Computed values

[r2SCAN+rVV10] amorphous TiO2 with 4.1 OH per nm², HfCl4 adsorbed on a full inhibitor layer of acetic acid (bound by AcOH + OH* → C2H3O2* + H2O; 4.1 per nm²), less one molecule per cell,, 1.46 nm² cell (remark: one patch of a glass that a learned potential made): shortest distance from the molecule's Cl to the surface's H = 2.45 angstrom, shortest distance from the molecule's Hf to the surface's O = 2.22 angstrom, height of the precursor Hf atom above the topmost heavy atom of the undisturbed layer = 1.6 angstrom, q_Bader of the adsorbed molecule = -0.06 e
[r2SCAN+rVV10] GeH4 precursor or reactant on an unpassivated α-Al2O3(0001) surface, molecular adsorption, coverage 0.73 nm⁻²: E_def,surf = 0.11 eV, distortion energy of the adsorbate, E_dist,ads = 0.07 eV, interaction energy of adsorbate and substrate frozen in their adsorbed geometries = -0.71 eV, nonlocal correlation contribution to the adsorption energy (dispersion) = -0.18 eV, change in vibrational zero-point energy (ZPE) due to adsorption = 0.06 eV, highest-frequency harmonic mode of the adsorbate = 2235 cm-1
[rev-vdW-DF2] CH2NH adsorbed on N/Ti-terminated TiN(100): vibrational zero-point energy change accompanying adsorption = 0.06 eV, net Bader charge of the adsorbate = -0.16 e, adsorption-induced work function change at a coverage of one adsorbate per 1.07 nm² = -0.39 eV, harmonic ν_max of the adsorbate = 3353 cm-1
[r2SCAN] a-InGaZnO4, O atom (bonded to 1 In, 1 Ga and 2 Zn; 3.85 Å from the defect) at interstitial H (charge -1; as a hydroxyl; nearest metals Zn at 2.4 Å, Zn at 2.5 Å, Ga at 2.5 Å, Ga at 2.5 Å and In at 2.8 Å) (remark: not checked against measurements; a learned potential made the glass; metals trap two of the electrons, and in HSE06 such forms are almost never as stable as charge +1; without the cell's charged background, about 0.2 eV higher per unit of positive charge; with the core hole its sign may differ): initial-state oxygen 1s core-electron binding energy minus its mean value in the film without defects = 0.16 eV, defect-induced initial-state shift in the O 1s binding energy of the same atom = 0.00 eV
[CCSD(T)//ωB97X-D3(BJ)] gas-phase reaction e + SiOF(OH) → OH⁺ + SiOF + 2e (remark: not checked against measurements): minimum energy thermochemically required for the reaction at 0 K = 18.29 eV
[HSE06 on r2SCAN geometries] single In impurity atom in a bond-switched amorphous SiO2 network at ordinary density, total charge +1, E_F halfway between the band edges, sample mean over cells with the metal at each cell's lowest-energy site (remark: not checked against measurements; the glass is a bond-switching model): insertion energy relative to an isolated In atom = -2.10 eV
[ωB97M-V//r2SCAN+rVV10] AlN(10-10) surface terminated by one NH2 per top-layer Al and one H per top-layer N, reaction N-H* + AlMe3 → N-AlMe2* + CH4 (first ligand exchange), lateral cell area of 0.93 nm² (remark: not checked against measurements; other bonds change too): energy of the separated products relative to the separated reactants = -1.26 eV, product-complex energy relative to the separated reactants (products adsorbed, not yet desorbed) = -1.22 eV
[HSE06 on r2SCAN+rVV10 geometries] unsupported 8-cation-layer (101) slab cleaved from ferroelectric o-HfO2 (Pca21), uncapped clean surfaces, c-axis polar (remark: this method missed its lab check; it may have no barrier to the lower form; only metastable; the k-mesh can miss a band edge): ionisation energy from the bulk band edge (polarisation's positive face) = 6.10 eV, ionization energy from the bulk VBM at the negative polar surface = 8.87 eV
[transition-state theory on r2SCAN+rVV10] bare Co(0001), reaction Ru(tmm)(CO)3 → Ru(tmm)(CO)2* + CO* (Ru(tmm)(CO)3 = tricarbonyl(trimethylenemethane)ruthenium) at a full inhibitor layer of (dimethylamino)trimethylsilane (bound by SiMe3(NMe2) → SiC5H14N* + ½ H2; 2.0 per nm²), less one molecule per cell,, 1.47 nm² cell, gas at 10 Pa (remark: not checked against measurements; from a constrained structure, not a true saddle; the product can fall back, so it assumes a further step that takes 1 s; with estimated vibrations): log10 of the net rate per site in s⁻¹ at 150 °C, for this reaction in the absence of competing ones = 3.7, log10 of the net rate per site in s⁻¹ at 250 °C, for this reaction in the absence of competing ones = 2.9, log10 of the net rate per site in s⁻¹ at 350 °C, for this reaction in the absence of competing ones = 2.2
[PBE0-D3(BJ)] gas-phase reaction ZnCpCl → ZnCp + Cl: Zn-L bond length in the reactant (L = leaving ligand, bound through Cl) = 2.098 angstrom, overall Wiberg-Mayer bond order between the leaving ligand and the rest of the complex = 0.57, relaxed bond force constant k_relaxed for the bond that dissociates = 244 N/m, sum of Bader atomic charges over the leaving ligand in the reactant = -0.59 e, D_e (frozen fragment geometries) = 431 kJ mol⁻¹
[ωB97M-V//ωB97X-D3(BJ)] gas-phase dissociation MoO2(NMe2)⁺ → MoO2 + NMe2⁺ (remark: not checked against measurements; a ground state's spin is unsure; the ion is taken intact, though it has a lower isomer): dissociation energy at 0 K = 4.55 eV
[HISS] oxygen vacancy near the a-HfO2/a-In3GaZn2O8 interface, within non-crystalline HfO2, 0.8 Å from interface no. 1 (remark: one site in one model; shallow levels aren't counted; the defect moves or rebonds away from this site; a lower structure may be missing): stable charge state across the a-In3GaZn2O8 band gap = 2 e
[r2SCAN on r2SCAN+rVV10 geometries] α-SiO2(0001) (quartz) with 9.7 geminal Si–OH groups per nm², C atom (bonded to 3 H and C; one of 2 alike) of intact adsorbed AlMe2(OiPr), coverage 0.70 × 10¹⁴ cm⁻²: C Bader charge (ground state) = 0.00 e, final-state partial charge on C from Bader analysis, including the charge of the core hole = -1.11 e, ΔN_Bader of the adsorbate (core-hole state minus ground state, overestimates charge transfer) = 0.06, max–min spread in initial-state C 1s chemical shifts among like atoms = 0.13 eV
[r2SCAN+rVV10//rev-vdW-DF2] Ti(N(CH3)2)3Cp adsorbed on Al-terminated γ-TiAl(110) (remark: the same calculation in rev-vdW-DF2 missed its lab check; the slab's lower magnetic state isn't used): E_form vs. Ti(N(CH3)2)3Cp(g) = -1.14 eV, reaction energy to form it from solid titanium and gaseous CH4, NH3 and H2 = 9.52 eV
[LC-ωPBE + transition-state theory with a kT/h prefactor] •Ga≡N3 defect near the interface of SiO2 on polar-face GaN, 0.7 Å into the GaN from interface 1, the Ga face, (0001), of GaN against SiO2, total charge 0, reaction: Ga• + NH3 → Ga-NH2 + H (remark: one path at one site in one model; the dangling bond's spin starts on another atom; the released atom ends up bonded, not free; not checked against measurements): order of magnitude, log10(k/s⁻¹), of the forward rate with zero-point vibrational energy correction at 125 °C = -2.5, order of magnitude, log10(k/s⁻¹), of the forward rate with zero-point vibrational energy correction at 400 °C = 4.1
[r2SCAN + transition-state theory with a kT/h prefactor] Si dangling bond back-bonded to three Si atoms near the HfSiO4/Si(001) interface, 0.5 Å into the Si from interface 2, the lower (001) face of Si against HfSiO4, total charge +1, reaction: Si-H + H in a bond of the channel → bare Si + H2 (remark: one path at one site in one model; the H2 is bound to the site; the same calculation in HSE06 missed its lab check): order of magnitude, log10(k/s⁻¹), of the forward rate with zero-point vibrational energy correction at 125 °C = 4.6, order of magnitude, log10(k/s⁻¹), of the forward rate with zero-point vibrational energy correction at 400 °C = 8.2, log10 k_−1 (k_−1 in s⁻¹, reverse step, ZPE-corrected) at 125 °C = 7.0, log10 k_−1 (k_−1 in s⁻¹, reverse step, ZPE-corrected) at 400 °C = 9.6
[r2SCAN+rVV10] a free-standing (001) film of 6 cation layers cut from tetragonal (P42/nmc) Hf0.5Zr0.5O2, indexed on a 3.6 × 3.6 × 5.2 Å cell, Hf and Zr in alternate planes, with 1 × (O replaced by 2 F) on each face per 26 Å² cell (remark: not checked against measurements; the film left that phase as it relaxed, and what it became depends on the search): surface excess stress per side of the slab, parallel to the 5.06 Å cell axis (negative if compressive) = -5.48 N/m, excess in-plane normal force per unit width per face perpendicular to the 5.06 Å cell edge (positive in tension) = -4.66 N/m, excess shear stress abs(σ_12) per slab surface (axis 1 along the 5.06 Å lattice vector) = 1.56 N/m
[r2SCAN ΔSCF] GaN, O_N-V_Ga associate, charge -2, atom: N with 3 Ga at 1.85 Å, 2.1 Å from the defect (remark: such values missed their lab check): N 1s XPS chemical shift relative to the defect-free host = -2.18 eV, N 1s initial-state CLS vs. defect-free bulk = -2.22 eV, final-state relaxation contribution to the N 1s BE shift from the perfect-lattice value = 0.04 eV
[r2SCAN] WO3 (P21/c, no. 14), Ti_i: Bader charge on Ti for defect charge state q = +4 = 2.35 e
[PBE0-D3(BJ)/SMD//B3LYP-D4] cleavage of the Ge–Ge bond in the Ge cluster model GeF3-GeH3 by aqueous OH⁻, 3 additional explicit water molecules, 1 M etchant, associative mechanism (remark: this method missed its lab check): relative Gibbs energy of the pre-reactive complex (25 °C, separated reactants as zero) = 36.4 kJ mol⁻¹, Gibbs energy of the addition intermediate at 25 °C measured from the isolated reactants = -55.1 kJ mol⁻¹, Gibbs energy of the second transition state relative to the separated reactants (Ge-O forms, Ge-Ge breaks and H transfer, 25 °C) = 78.9 kJ/mol, Gibbs energy ΔG of the post-reactive complex relative to the reactants at infinite separation (25 °C) = -56.2 kJ mol⁻¹
[CCSD(T)//PBE0-D3(BJ)] gas-phase reaction B(OtBu)3 + HF → BF(OtBu)2 + tBuOH (remark: not checked against measurements): reaction enthalpy at 298 K = -15.8 kJ mol⁻¹
[PBEsol] Ti diffusion in bulk hcp Ru (remark: the same calculation in r2SCAN missed its lab check): vacancy-mediated migration barrier of substitutional Ti on Ru sites, as an Ti–vacancy pair = 2.35 eV
[HSE06 on r2SCAN geometries] amorphous oxide with a metal composition of In:Ga:Zn = 3:1:2, O atom (bonded to 1 In, 1 Ga and 1 Zn; 3.02 Å from the defect) at interstitial H (charge -1; as H on metal; nearest metals Zn at 1.6 Å, Zn at 1.7 Å, Ga at 3.1 Å, In at 3.3 Å and In at 3.3 Å) (remark: such values missed their lab check; a learned potential made the glass; usually not the lowest form at this charge): C_Q(¹⁷O) = -3.24 MHz
[PBE0-D3(BJ)//ωB97X-D3(BJ)] the gas-phase dissociation AlH3(NCMe) → AlH2(NCMe) + H, NCMe: acetonitrile (remark: not checked against measurements): bond strength (BDE, 0 K) = 3.17 eV
[r2SCAN+rVV10] β-Si3N4(0001) with NH2 and NH coverages of 6.0 and 6.0 nm⁻², band of the scissor of NH2 bonded to Si (9 modes per cell), A_cell = 1.5 nm² (remark: not checked against measurements): IR intensity per cell from the dynamic dipole normal to the surface = 290 km/mol
[r2SCAN+rVV10] (111) surface of silicon with every outermost atom terminated by a single hydrogen atom, etch step (*Si)3SiBr + Br2(g) → (*Si)2SiBr2 + *SiBr (Br2 breaking the Si-Si back bond), 1.15 nm² slab model (remark: a ligand bridges two atoms, which the equation doesn't show; other bonds change too): vibrational zero-point correction to the product energy with respect to the infinitely separated reactants = 0.00 eV
[HSE06 ΔSCF on r2SCAN+rVV10 geometries] (0001) face of wurtzite-structure ZnO after hydroxylation, carrying 5.6 OH bridges per nm², surface Zn atom (bonded to 3 O, and to N of the adsorbate; 1.1 Å below the adsorbate-free surface's top heavy atom) beside the adsorbed product of the step OH* + aniline → NHPh* + H2O, coverage 0.92 × 10¹⁴ cm⁻² (remark: the slab has an unscreened polarization field; the slab's own field lowers the top's lines by roughly 0.2 eV against the substrate's; its calibration, in a metal, may not carry over; the product may have lower forms): Zn 2p3/2 XPS peak position on a binding-energy scale zeroed at the adsorbate-free surface's vacuum level and calibrated with one measured line = 1024.29 eV
[one-shot HSE06 on r2SCAN+rVV10 orbitals and geometries] a free-standing (111) film of 8 cation layers cut from polar orthorhombic (Pca21) ZrO2, polar axis c, with 4 × (O replaced by 2 F) on each face per 46 Å² cell (remark: this method missed its lab check; the k-mesh can miss a band edge): ionisation energy from the bulk band edge (polarisation's positive face) = 8.60 eV, ionization energy from the bulk VBM at the negative polar surface = 10.49 eV
[PBEsol ΔSCF on r2SCAN+rVV10 geometries] H:Si0.5Ge0.5(100)-(2×1) with both atoms of every dimer singly H-terminated, O atom (in CO; bonded to C) of reacted CO (inserted into a surface Ge-Si bond), coverage 0.82 × 10¹⁴ cm⁻² (remark: one random arrangement of the alloy; other products may be lower; less sure, as electrons probably drifted into a level that the hole pulls down): O 1s XPS peak position on a binding-energy scale zeroed at the adsorbate-free surface's vacuum level and calibrated with one measured line = 535.65 eV
[collision theory for hard spheres 5 Å across] gas-phase oxidative addition Rh(EtCp) + SiH2Cl2 → Rh(SiH2Cl)(EtCp)Cl (remark: not checked against measurements; no saddle was found, and the real rate may be far lower; needs a change of spin, so may be far slower; may be far slower at low pressure): log10 of the upper limit to the high-pressure rate constant (cm³ molecule⁻¹ s⁻¹) for the triplet pathway at 100 °C = -9.6, log10 of the upper limit to the high-pressure rate constant (cm³ molecule⁻¹ s⁻¹) for the triplet pathway at 200 °C = -9.5, log10 of the upper limit to the high-pressure rate constant (cm³ molecule⁻¹ s⁻¹) for the triplet pathway at 300 °C = -9.5, log10 of the upper limit to the high-pressure rate constant (cm³ molecule⁻¹ s⁻¹) for the triplet pathway at 400 °C = -9.4
[DD-RSH-CAM] ferroelectric LiTaO3, Ti_Ta (remark: this charge state isn't settled): Ti–O nearest-neighbour bond length for charge -2 = 1.94 angstrom, off-center distance of the Ti dopant, charge state -2 = 0.06 angstrom
[r2SCAN-D4//ωB97X-D3(BJ)] dissociative electron attachment to gas-phase AlF2Br yielding Br⁻ and AlF2 (remark: not checked against measurements): minimum energy thermochemically required for the reaction at 0 K = 0.90 eV